Computed values

1. diamond cubic Si (Fd-3m), Cd on Si's site, charge -1, spin 1/2, about Cs symmetry, nucleus: Cd with 4 Si at 2.48 to 2.61 Å, part of the defect, 2.61 Å from the atom with the most spin: PBEsol on HSE06 geometries (remark: sensitive to the k-mesh) net spin on the atom (in its Voronoi cell) 0.099 electrons